When Al2NP in R3m (-3.6% biaxial strain in the (0001) plane) is calculated with vdW-DF-C09, the energy relative to the unstrained cell is 24.88 meV/atom and the mean in-plane stress, positive in tension is -7.074 GPa.
When NiSrF6 in No. 166 (under biaxial strain of -3% in the (11-20) plane) is calculated with DFT-PBEsol, the energy relative to the unstrained cell is 8.745 meV/atom and the mean in-plane stress, positive in tension is -4.215 GPa.
We ran PET-OMat-S (machine-learned potential) on Al2SrC2 in No. 164 ((0001) biaxial strain, ε∥ = +2.4%, ε⊥ = 0) and found that its energy relative to the unstrained cell is 13.62 meV/atom and its mean in-plane stress, positive in tension is 5.952 GPa.
When ordered AlAs0.5Sb0.5 in No. 115 (under biaxial strain of +2.4% in the (001) plane) is calculated with DFT-r2SCAN, the energy relative to the unstrained cell is 9.097 meV/atom and the mean in-plane stress, positive in tension is 2.271 GPa.
We ran SevenNet-l3i5 (machine-learned potential) on Tl2LaAcSe2S2 in No. 10 (shear strain of +2.25% between the [010] and [100] directions) and found that its energy relative to the unstrained cell is 1.009 meV/atom and its shear stress is 0.443 GPa.
When Sn2Cd2P3Sb in No. 5 (under biaxial strain of +1.5% in the (010) plane) is calculated with DFT-PBEsol, the energy relative to the unstrained cell is 2.672 meV/atom and the mean in-plane stress, positive in tension is 1.038 GPa.
We ran PET-OMAD-S+D3(BJ) (machine-learned potential) on Sn3SeS5 in No. 146 (-2.25% [11-20] uniaxial strain) and found that its energy relative to the unstrained cell is 3.641 meV/atom and its uniaxial stress, positive in tension is -2.425 GPa.
We ran DFT-r2SCAN on BaSe2S in No. 113 (under uniaxial strain of -3% in the [100] direction, other dimensions fixed) and found that its energy relative to the unstrained cell is 4.439 meV/atom and its uniaxial stress, positive in tension is -1.749 GPa.